Relaxed structures from a DFT study of a neutral S atom on Si's site in clean Si(001)-2×1

They can include metastable forms and reference structures, such as a clean host or a free molecule. Learned potentials proposed many of the starting structures, and made any amorphous part.

A slab (H32SSi223), relaxed in r2SCAN+rVV10 with the first 64 atoms held:
256
Lattice="15.3748 0 0 0 15.3748 0 0 0 32.5" pbc="T T F"
H 1.133 1.922 6
H 2.711 1.922 6
H 4.977 1.922 6
H 6.554 1.922 6
H 8.82 1.922 6
H 10.398 1.922 6
H 12.664 1.922 6
H 14.242 1.922 6
H 1.133 5.766 6
H 2.711 5.766 6
H 4.977 5.766 6
H 6.554 5.766 6
H 8.82 5.766 6
H 10.398 5.766 6
H 12.664 5.766 6
H 14.242 5.766 6
H 1.133 9.609 6
H 2.711 9.609 6
H 4.977 9.609 6
H 6.554 9.609 6
H 8.82 9.609 6
H 10.398 9.609 6
H 12.664 9.609 6
H 14.242 9.609 6
H 1.133 13.453 6
H 2.711 13.453 6
H 4.977 13.453 6
H 6.554 13.453 6
H 8.82 13.453 6
H 10.398 13.453 6
H 12.664 13.453 6
H 14.242 13.453 6
Si 0 1.922 6.968
Si 3.844 1.922 6.968
Si 7.687 1.922 6.968
Si 11.531 1.922 6.968
Si 0 5.766 6.968
Si 3.844 5.766 6.968
Si 7.687 5.766 6.968
Si 11.531 5.766 6.968
Si 0 9.609 6.968
Si 3.844 9.609 6.968
Si 7.687 9.609 6.968
Si 11.531 9.609 6.968
Si 0 13.453 6.968
Si 3.844 13.453 6.968
Si 7.687 13.453 6.968
Si 11.531 13.453 6.968
Si 0 0 8.327
Si 3.844 0 8.327
Si 7.687 0 8.327
Si 11.531 0 8.327
Si 0 3.844 8.327
Si 3.844 3.844 8.327
Si 7.687 3.844 8.327
Si 11.531 3.844 8.327
Si 0 7.687 8.327
Si 3.844 7.687 8.327
Si 7.687 7.687 8.327
Si 11.531 7.687 8.327
Si 0 11.531 8.327
Si 3.844 11.531 8.327
Si 7.687 11.531 8.327
Si 11.531 11.531 8.327
Si 1.923 0.002 9.683
Si 5.765 -0.001 9.687
Si 9.61 -0.001 9.679
Si 13.452 0.002 9.69
Si 1.922 3.843 9.681
Si 5.765 3.842 9.686
Si 9.609 3.842 9.679
Si 13.452 3.843 9.688
Si 1.923 7.687 9.682
Si 5.766 7.688 9.686
Si 9.609 7.689 9.679
Si 13.452 7.687 9.689
Si 1.923 11.529 9.683
Si 5.765 11.532 9.687
Si 9.609 11.533 9.679
Si 13.452 11.531 9.689
Si 1.924 1.926 11.042
Si 5.763 1.922 11.048
Si 9.61 1.921 11.034
Si 1.921 5.765 11.037
Si 5.763 5.765 11.045
Si 9.611 5.765 11.03
Si 13.454 5.765 11.05
Si 1.925 9.604 11.042
Si 5.764 9.61 11.046
Si 9.612 9.61 11.033
Si 1.92 13.453 11.035
Si 5.764 13.453 11.049
Si 9.609 13.453 11.035
Si 13.453 13.454 11.05
Si 13.451 1.925 11.054
Si 13.454 9.608 11.051
Si 0.007 1.92 12.404
Si 3.842 1.924 12.411
Si 7.694 1.913 12.395
Si 11.517 1.923 12.407
Si 0.008 5.764 12.403
Si 3.838 5.764 12.401
Si 7.696 5.765 12.391
Si 11.52 5.765 12.4
Si 0.009 9.608 12.404
Si 3.843 9.606 12.409
Si 7.695 9.618 12.392
Si 11.521 9.612 12.403
Si 0.008 13.452 12.401
Si 3.834 13.453 12.399
Si 7.694 13.453 12.398
Si 11.522 13.454 12.4
Si 7.702 3.841 13.743
Si 7.698 7.69 13.741
Si 11.515 -0.001 13.762
Si 0.015 3.843 13.761
Si 3.835 3.854 13.773
Si 11.523 3.852 13.769
Si 0.011 7.685 13.761
Si 3.831 7.675 13.771
Si 11.523 7.682 13.759
Si 0.014 11.531 13.76
Si 3.83 11.532 13.76
Si 7.702 11.533 13.758
Si 11.523 11.534 13.761
Si 0.008 15.373 13.762
Si 3.825 15.373 13.762
Si 7.694 15.372 13.761
Si 5.792 3.823 15.1
Si 9.592 3.821 15.147
Si 13.456 3.839 15.099
Si 5.785 7.704 15.098
Si 9.593 7.72 15.133
Si 13.45 7.69 15.097
Si 1.923 11.531 15.146
Si 5.767 11.538 15.087
Si 9.612 11.541 15.141
Si 13.456 11.533 15.094
Si 1.916 15.371 15.147
Si 5.759 15.366 15.091
Si 9.602 15.369 15.143
Si 13.448 15.372 15.094
Si 1.924 3.837 15.151
Si 1.919 7.688 15.15
Si 5.753 1.907 16.449
Si 13.453 1.916 16.444
Si 5.722 5.764 16.419
Si 13.445 5.765 16.435
Si 5.751 9.622 16.442
Si 13.454 9.612 16.442
Si 5.759 13.45 16.446
Si 13.451 13.452 16.443
Si 1.917 1.915 16.519
Si 9.614 1.909 16.524
Si 1.926 5.762 16.509
Si 9.676 5.779 16.456
Si 1.917 9.61 16.516
Si 9.618 9.623 16.516
Si 1.918 13.45 16.518
Si 9.607 13.454 16.521
Si 3.873 1.912 17.845
Si 7.644 1.908 17.824
Si 11.573 1.912 17.842
Si 15.334 1.916 17.841
S 7.639 5.771 17.819
Si 15.334 5.762 17.844
Si 3.873 9.613 17.84
Si 7.645 9.611 17.81
Si 11.573 9.615 17.84
Si 15.334 9.609 17.839
Si 3.876 13.449 17.841
Si 7.643 13.447 17.837
Si 11.568 13.453 17.839
Si 15.333 13.45 17.838
Si 3.88 5.76 17.87
Si 11.57 5.765 17.869
Si 3.865 3.83 19.207
Si 11.571 3.831 19.2
Si 15.296 3.838 19.196
Si 3.906 7.694 19.199
Si 7.659 7.743 19.24
Si 11.612 7.698 19.202
Si 15.337 7.686 19.194
Si 3.873 11.53 19.203
Si 7.608 11.522 19.209
Si 11.563 11.534 19.199
Si 15.296 11.53 19.197
Si 3.913 15.366 19.205
Si 7.647 15.367 19.213
Si 11.6 15.369 19.205
Si 15.336 15.369 19.198
Si 7.612 3.761 19.275
Si 1.936 7.679 20.444
Si 9.644 7.659 20.449
Si 1.892 11.525 20.445
Si 9.584 11.534 20.443
Si 1.939 15.366 20.446
Si 9.627 15.371 20.449
Si 1.886 3.836 20.453
Si 9.606 3.866 20.459
Si 13.43 3.841 20.672
Si 5.706 3.853 20.692
Si 5.769 7.657 20.672
Si 13.484 7.683 20.673
Si 5.732 11.525 20.671
Si 13.425 11.528 20.665
Si 5.783 15.368 20.674
Si 13.477 15.369 20.669
Si 1.909 1.91 21.776
Si 9.581 1.917 21.769
Si 1.916 5.76 21.774
Si 9.599 5.765 21.809
Si 1.914 9.602 21.769
Si 9.582 9.613 21.76
Si 1.916 13.444 21.774
Si 9.6 13.452 21.78
Si 5.762 1.912 22.075
Si 13.45 1.917 22.064
Si 5.758 5.762 22.101
Si 13.448 5.761 22.069
Si 5.769 9.6 22.065
Si 13.444 9.607 22.062
Si 5.761 13.445 22.076
Si 13.45 13.446 22.067
Si 3.722 1.812 23.305
Si 11.412 1.827 23.283
Si 0.101 2.018 23.308
Si 7.791 2.021 23.308
Si 0.104 5.659 23.303
Si 7.791 5.657 23.331
Si 3.715 5.866 23.318
Si 11.426 5.865 23.316
Si 3.724 9.485 23.297
Si 11.406 9.494 23.282
Si 0.099 9.705 23.302
Si 7.795 9.69 23.303
Si 0.108 13.348 23.299
Si 7.791 13.342 23.308
Si 11.418 13.543 23.295
Si 3.726 13.551 23.304
Si 2.845 3.837 24.04
Si 10.541 3.844 24.024
Si 0.976 7.684 24.036
Si 8.677 7.676 24.042
Si 2.859 11.521 24.022
Si 10.543 11.52 24.015
Si 8.655 15.367 24.028
Si 0.972 15.371 24.051
Si 10.88 0.003 24.708
Si 0.624 3.84 24.749
Si 0.638 11.524 24.739
Si 8.328 11.515 24.736
Si 8.327 3.831 24.761
Si 3.195 7.684 24.765
Si 10.9 7.69 24.751
Si 3.2 15.366 24.757

A slab (H32SSi223), relaxed in r2SCAN+rVV10 with the first 64 atoms held:
256
Lattice="15.3748 0 0 0 15.3748 0 0 0 32.5" pbc="T T F"
H 1.133 1.922 6
H 2.711 1.922 6
H 4.977 1.922 6
H 6.554 1.922 6
H 8.82 1.922 6
H 10.398 1.922 6
H 12.664 1.922 6
H 14.242 1.922 6
H 1.133 5.766 6
H 2.711 5.766 6
H 4.977 5.766 6
H 6.554 5.766 6
H 8.82 5.766 6
H 10.398 5.766 6
H 12.664 5.766 6
H 14.242 5.766 6
H 1.133 9.609 6
H 2.711 9.609 6
H 4.977 9.609 6
H 6.554 9.609 6
H 8.82 9.609 6
H 10.398 9.609 6
H 12.664 9.609 6
H 14.242 9.609 6
H 1.133 13.453 6
H 2.711 13.453 6
H 4.977 13.453 6
H 6.554 13.453 6
H 8.82 13.453 6
H 10.398 13.453 6
H 12.664 13.453 6
H 14.242 13.453 6
Si 0 1.922 6.968
Si 3.844 1.922 6.968
Si 7.687 1.922 6.968
Si 11.531 1.922 6.968
Si 0 5.766 6.968
Si 3.844 5.766 6.968
Si 7.687 5.766 6.968
Si 11.531 5.766 6.968
Si 0 9.609 6.968
Si 3.844 9.609 6.968
Si 7.687 9.609 6.968
Si 11.531 9.609 6.968
Si 0 13.453 6.968
Si 3.844 13.453 6.968
Si 7.687 13.453 6.968
Si 11.531 13.453 6.968
Si 0 0 8.327
Si 3.844 0 8.327
Si 7.687 0 8.327
Si 11.531 0 8.327
Si 0 3.844 8.327
Si 3.844 3.844 8.327
Si 7.687 3.844 8.327
Si 11.531 3.844 8.327
Si 0 7.687 8.327
Si 3.844 7.687 8.327
Si 7.687 7.687 8.327
Si 11.531 7.687 8.327
Si 0 11.531 8.327
Si 3.844 11.531 8.327
Si 7.687 11.531 8.327
Si 11.531 11.531 8.327
Si 1.922 0 9.68
Si 5.767 0.001 9.688
Si 9.609 0 9.681
Si 13.453 0 9.688
Si 1.922 3.841 9.679
Si 5.77 3.841 9.69
Si 9.604 3.844 9.687
Si 13.454 3.841 9.688
Si 1.922 7.688 9.681
Si 5.764 7.688 9.68
Si 9.609 7.687 9.676
Si 13.453 7.687 9.689
Si 1.922 11.535 9.679
Si 5.77 11.537 9.688
Si 9.604 11.529 9.689
Si 13.453 11.533 9.688
Si 1.924 1.921 11.035
Si 9.616 1.922 11.039
Si 1.915 5.763 11.031
Si 5.745 5.775 11.045
Si 9.622 5.78 11.042
Si 13.457 5.764 11.047
Si 1.914 9.612 11.03
Si 5.742 9.603 11.042
Si 9.62 9.593 11.044
Si 13.456 9.609 11.048
Si 1.924 13.454 11.036
Si 9.615 13.452 11.04
Si 5.768 1.923 11.053
Si 13.457 1.921 11.05
Si 5.768 13.453 11.054
Si 13.457 13.454 11.05
Si 0.012 1.921 12.402
Si 3.838 1.919 12.401
Si 7.701 1.929 12.398
Si 11.53 1.919 12.404
Si 7.683 5.701 12.355
Si 0.01 5.763 12.403
Si 3.824 5.756 12.399
Si 11.533 5.761 12.406
Si 0.008 9.611 12.403
Si 3.824 9.619 12.398
Si 11.532 9.614 12.406
Si 7.676 9.675 12.354
Si 7.701 13.447 12.399
Si 0.013 13.454 12.402
Si 3.837 13.456 12.402
Si 11.529 13.455 12.403
Si 3.837 7.688 13.734
S 7.689 7.689 13.736
Si 11.542 7.687 13.75
Si 0.022 0 13.762
Si 3.84 0 13.764
Si 7.712 0.001 13.766
Si 11.53 0 13.765
Si 0.015 3.841 13.761
Si 3.828 3.838 13.761
Si 7.703 3.843 13.786
Si 11.524 3.839 13.764
Si 0.027 7.687 13.756
Si 0.015 11.533 13.761
Si 3.829 11.537 13.762
Si 7.702 11.532 13.786
Si 11.525 11.536 13.764
Si 1.932 0 15.148
Si 5.777 0.001 15.094
Si 9.623 -0.001 15.15
Si 13.466 0 15.097
Si 1.922 3.84 15.149
Si 5.76 3.831 15.096
Si 13.458 3.841 15.097
Si 1.941 7.686 15.15
Si 5.717 7.692 15.124
Si 13.469 7.689 15.1
Si 1.922 11.534 15.149
Si 5.761 11.543 15.097
Si 13.458 11.534 15.097
Si 9.619 3.835 15.155
Si 9.745 7.682 15.248
Si 9.619 11.539 15.153
Si 5.776 1.915 16.45
Si 13.462 1.92 16.444
Si 5.801 5.752 16.435
Si 13.465 5.764 16.44
Si 5.798 9.625 16.438
Si 13.463 9.612 16.44
Si 13.462 13.454 16.445
Si 1.93 1.92 16.52
Si 9.621 1.915 16.527
Si 9.617 5.74 16.537
Si 1.935 5.764 16.513
Si 1.934 9.61 16.514
Si 9.616 9.63 16.534
Si 1.93 13.455 16.519
Si 5.775 13.46 16.45
Si 9.62 13.458 16.525
Si 3.892 1.92 17.841
Si 7.659 1.921 17.844
Si 11.583 1.92 17.844
Si 15.345 1.922 17.841
Si 3.902 5.776 17.825
Si 11.59 5.768 17.843
Si 15.349 5.766 17.837
Si 3.899 9.601 17.829
Si 11.587 9.608 17.842
Si 15.348 9.609 17.837
Si 3.891 13.456 17.84
Si 7.659 13.453 17.844
Si 11.582 13.455 17.843
Si 15.345 13.452 17.841
Si 7.662 5.761 17.853
Si 7.661 9.612 17.852
Si 3.89 0 19.201
Si 7.621 0 19.204
Si 11.578 0 19.203
Si 15.305 0 19.199
Si 3.945 3.848 19.191
Si 7.669 3.839 19.207
Si 11.629 3.841 19.203
Si 15.354 3.844 19.197
Si 3.896 7.687 19.195
Si 7.622 7.687 19.205
Si 11.575 7.688 19.2
Si 15.306 7.687 19.195
Si 3.941 11.529 19.193
Si 7.667 11.535 19.206
Si 11.626 11.534 19.202
Si 15.354 11.53 19.197
Si 9.596 0.002 20.444
Si 1.967 3.848 20.431
Si 9.655 3.844 20.442
Si 1.909 7.685 20.431
Si 9.596 7.689 20.446
Si 1.964 11.524 20.435
Si 9.652 11.532 20.443
Si 1.905 15.373 20.437
Si 5.749 0 20.675
Si 13.438 -0.001 20.674
Si 5.807 3.844 20.675
Si 13.5 3.844 20.676
Si 5.751 7.687 20.675
Si 13.437 7.688 20.671
Si 5.806 11.531 20.675
Si 13.499 11.53 20.675
Si 1.943 1.922 21.765
Si 9.626 1.923 21.773
Si 1.939 5.767 21.764
Si 9.622 5.765 21.772
Si 1.94 9.604 21.766
Si 9.621 9.612 21.774
Si 1.939 13.448 21.763
Si 9.624 13.454 21.77
Si 5.781 1.922 22.075
Si 13.471 1.922 22.074
Si 5.781 5.765 22.076
Si 13.467 5.767 22.073
Si 5.781 9.61 22.075
Si 13.467 9.608 22.073
Si 5.78 13.452 22.074
Si 13.47 13.451 22.074
Si 0.131 1.813 23.3
Si 7.817 1.817 23.31
Si 3.747 2.03 23.309
Si 11.438 2.029 23.307
Si 3.745 5.666 23.306
Si 11.435 5.662 23.306
Si 0.128 5.874 23.301
Si 7.814 5.868 23.313
Si 0.127 9.499 23.302
Si 7.813 9.504 23.315
Si 3.746 9.714 23.308
Si 11.435 9.716 23.308
Si 11.436 13.347 23.305
Si 3.745 13.352 23.305
Si 0.13 13.56 23.301
Si 7.816 13.556 23.307
Si 2.871 0.004 24.049
Si 10.562 0.001 24.037
Si 1.005 3.844 24.029
Si 8.694 3.843 24.045
Si 2.863 7.691 24.044
Si 10.559 7.689 24.04
Si 1.007 11.529 24.026
Si 8.693 11.528 24.045
Si 0.652 -0.001 24.753
Si 3.22 3.849 24.754
Si 10.917 3.845 24.759
Si 0.642 7.685 24.761
Si 8.339 7.685 24.762
Si 3.221 11.534 24.752
Si 10.915 11.532 24.761
Si 8.344 15.373 24.756

A slab (H32SSi223), relaxed in r2SCAN+rVV10 with the first 64 atoms held:
256
Lattice="15.3748 0 0 0 15.3748 0 0 0 32.5" pbc="T T F"
H 1.133 1.922 6
H 2.711 1.922 6
H 4.977 1.922 6
H 6.554 1.922 6
H 8.82 1.922 6
H 10.398 1.922 6
H 12.664 1.922 6
H 14.242 1.922 6
H 1.133 5.766 6
H 2.711 5.766 6
H 4.977 5.766 6
H 6.554 5.766 6
H 8.82 5.766 6
H 10.398 5.766 6
H 12.664 5.766 6
H 14.242 5.766 6
H 1.133 9.609 6
H 2.711 9.609 6
H 4.977 9.609 6
H 6.554 9.609 6
H 8.82 9.609 6
H 10.398 9.609 6
H 12.664 9.609 6
H 14.242 9.609 6
H 1.133 13.453 6
H 2.711 13.453 6
H 4.977 13.453 6
H 6.554 13.453 6
H 8.82 13.453 6
H 10.398 13.453 6
H 12.664 13.453 6
H 14.242 13.453 6
Si 0 1.922 6.968
Si 3.844 1.922 6.968
Si 7.687 1.922 6.968
Si 11.531 1.922 6.968
Si 0 5.766 6.968
Si 3.844 5.766 6.968
Si 7.687 5.766 6.968
Si 11.531 5.766 6.968
Si 0 9.609 6.968
Si 3.844 9.609 6.968
Si 7.687 9.609 6.968
Si 11.531 9.609 6.968
Si 0 13.453 6.968
Si 3.844 13.453 6.968
Si 7.687 13.453 6.968
Si 11.531 13.453 6.968
Si 0 0 8.327
Si 3.844 0 8.327
Si 7.687 0 8.327
Si 11.531 0 8.327
Si 0 3.844 8.327
Si 3.844 3.844 8.327
Si 7.687 3.844 8.327
Si 11.531 3.844 8.327
Si 0 7.687 8.327
Si 3.844 7.687 8.327
Si 7.687 7.687 8.327
Si 11.531 7.687 8.327
Si 0 11.531 8.327
Si 3.844 11.531 8.327
Si 7.687 11.531 8.327
Si 11.531 11.531 8.327
Si 1.923 0 9.68
Si 5.769 0 9.69
Si 9.61 0 9.681
Si 13.454 0 9.688
Si 1.922 3.839 9.679
Si 5.768 3.834 9.684
Si 9.603 3.848 9.692
Si 13.454 3.842 9.689
Si 1.922 7.687 9.681
Si 5.763 7.688 9.676
Si 9.61 7.687 9.675
Si 13.453 7.687 9.69
Si 1.922 11.536 9.679
Si 5.768 11.542 9.684
Si 9.603 11.526 9.693
Si 13.454 11.532 9.689
Si 1.927 1.92 11.036
Si 9.622 1.923 11.041
Si 1.911 5.762 11.029
Si 5.729 5.769 11.03
Si 13.456 5.765 11.049
Si 1.911 9.613 11.029
Si 5.728 9.607 11.029
Si 13.456 9.609 11.049
Si 1.927 13.455 11.037
Si 9.621 13.452 11.041
Si 5.773 1.921 11.056
Si 13.462 1.921 11.051
Si 9.62 5.789 11.052
Si 9.62 9.585 11.053
Si 5.772 13.454 11.056
Si 13.462 13.454 11.051
Si 0.017 1.921 12.404
Si 3.841 1.918 12.402
Si 7.709 1.935 12.4
Si 11.536 1.92 12.406
Si 7.656 5.733 12.352
Si 0.01 5.763 12.406
Si 3.818 5.753 12.398
Si 11.536 5.764 12.415
Si 0.009 9.611 12.406
Si 3.819 9.622 12.397
Si 7.654 9.643 12.351
Si 11.536 9.611 12.415
Si 7.709 13.44 12.401
Si 0.017 13.454 12.404
Si 3.841 13.457 12.403
Si 11.536 13.455 12.406
Si 3.827 7.688 13.73
S 7.612 7.688 13.661
Si 0.029 0 13.764
Si 3.846 0 13.767
Si 7.723 0 13.769
Si 11.54 0 13.767
Si 0.021 3.841 13.763
Si 3.833 3.838 13.762
Si 11.535 3.84 13.767
Si 7.712 3.86 13.79
Si 0.044 7.687 13.759
Si 11.576 7.688 13.763
Si 0.021 11.533 13.763
Si 3.833 11.538 13.763
Si 7.712 11.514 13.79
Si 11.536 11.535 13.767
Si 5.787 0 15.093
Si 13.476 0 15.101
Si 5.767 3.832 15.094
Si 13.468 3.842 15.103
Si 5.732 7.688 15.078
Si 13.498 7.688 15.107
Si 5.768 11.542 15.095
Si 13.468 11.533 15.104
Si 1.938 0 15.151
Si 9.636 0 15.153
Si 1.928 3.841 15.151
Si 9.634 3.843 15.159
Si 1.946 7.687 15.154
Si 1.928 11.534 15.151
Si 9.634 11.531 15.158
Si 9.862 7.685 15.326
Si 5.789 1.915 16.448
Si 5.825 5.759 16.422
Si 5.824 9.616 16.423
Si 5.789 13.459 16.449
Si 1.939 1.92 16.523
Si 9.635 1.918 16.527
Si 13.475 1.92 16.451
Si 1.947 5.764 16.517
Si 13.482 5.764 16.45
Si 1.947 9.611 16.518
Si 13.482 9.612 16.45
Si 1.939 13.455 16.522
Si 9.635 13.455 16.526
Si 13.475 13.454 16.451
Si 9.658 5.734 16.561
Si 9.658 9.638 16.56
Si 3.904 1.92 17.838
Si 7.674 1.921 17.841
Si 15.356 1.922 17.849
Si 3.921 5.781 17.817
Si 7.686 5.766 17.848
Si 15.365 5.765 17.849
Si 3.92 9.594 17.819
Si 7.685 9.608 17.848
Si 15.364 9.61 17.849
Si 3.903 13.455 17.837
Si 7.675 13.453 17.841
Si 15.357 13.453 17.849
Si 11.598 1.921 17.853
Si 11.622 5.755 17.872
Si 11.62 9.62 17.871
Si 11.598 13.453 17.852
Si 3.903 0 19.198
Si 7.638 0 19.2
Si 11.594 0 19.211
Si 15.32 0 19.209
Si 7.688 3.841 19.201
Si 11.655 3.832 19.226
Si 15.37 3.843 19.209
Si 3.963 3.851 19.182
Si 3.911 7.687 19.192
Si 7.643 7.687 19.204
Si 11.6 7.688 19.215
Si 15.323 7.687 19.208
Si 3.962 11.525 19.182
Si 7.687 11.533 19.201
Si 11.654 11.542 19.226
Si 15.37 11.531 19.209
Si 1.924 -0.001 20.442
Si 9.61 0.001 20.446
Si 1.989 3.85 20.431
Si 9.67 3.844 20.447
Si 1.929 7.687 20.438
Si 9.615 7.688 20.449
Si 1.988 11.524 20.432
Si 9.669 11.531 20.448
Si 5.765 0 20.665
Si 13.454 0 20.689
Si 5.827 3.844 20.664
Si 13.523 3.839 20.7
Si 5.768 7.687 20.666
Si 13.458 7.687 20.692
Si 5.826 11.53 20.664
Si 13.522 11.535 20.7
Si 1.963 1.925 21.766
Si 9.639 1.922 21.777
Si 1.96 5.766 21.768
Si 9.639 5.765 21.776
Si 1.96 9.607 21.769
Si 9.639 9.61 21.778
Si 1.961 13.447 21.765
Si 9.637 13.454 21.774
Si 5.799 1.922 22.062
Si 13.49 1.918 22.098
Si 5.799 5.765 22.063
Si 13.486 5.765 22.095
Si 5.799 9.61 22.063
Si 13.486 9.609 22.095
Si 5.798 13.452 22.061
Si 13.489 13.456 22.098
Si 0.16 1.816 23.315
Si 7.824 1.814 23.305
Si 3.774 2.032 23.299
Si 11.445 2.027 23.319
Si 3.772 5.66 23.3
Si 11.443 5.664 23.32
Si 0.157 5.869 23.315
Si 7.824 5.872 23.304
Si 0.157 9.503 23.315
Si 7.823 9.501 23.305
Si 3.773 9.717 23.301
Si 11.444 9.713 23.321
Si 3.773 13.345 23.298
Si 11.443 13.35 23.317
Si 0.16 13.556 23.315
Si 7.824 13.56 23.303
Si 2.916 0.001 24.037
Si 10.559 0.001 24.045
Si 1.044 3.843 24.04
Si 8.686 3.843 24.041
Si 2.91 7.689 24.039
Si 10.555 7.689 24.047
Si 1.045 11.529 24.039
Si 8.686 11.53 24.041
Si 0.704 -0.002 24.755
Si 8.337 -0.002 24.761
Si 3.265 3.845 24.758
Si 10.903 3.845 24.762
Si 0.695 7.685 24.761
Si 8.331 7.686 24.763
Si 3.265 11.532 24.758
Si 10.903 11.533 24.762
